Calculated properties

1. Mg5Au (space group P-62m): DFT (r2SCAN) ΔHf -0.22 eV per atom
2. Gd3VO5(OH)3 (space group P2_1/m): r2SCAN+U ΔHf -2.83 eV per atom
3. NbAs (space group P63/mmc): DFT (r2SCAN) ΔHf -0.72 eV per atom
4. Y2IrGe6 (space group Cmce): DFT (r2SCAN) ΔHf -0.63 eV per atom
5. BaMgPt (space group P4/nmm): DFT (r2SCAN) ΔHf -0.75 eV per atom
6. Rb2U3O8(SeO3)2 (space group P-1): DFT (r2SCAN) ΔHf -2.50 eV per atom
7. C15H13F2NO4 (space group P-1): r2SCAN+rVV10 ΔHf -0.37 eV per atom
8. FrSr2Nb3O10 (space group P4/mmm): DFT (r2SCAN) ΔHf -3.06 eV per atom